First-principles data

Compound, Method, Remark, Forward activation barrier from the adsorbed reactant [eV]
reaction SiH2SiH2* → 2 SiH2* on Si/Ti-terminated C54-TiSi2(131) (axes a < b < c), RPBE//rev-vdW-DF2, "the saddle has no imaginary mode on a rigid slab; the barrier may be too low, as DFT didn't follow the whole path", 0.26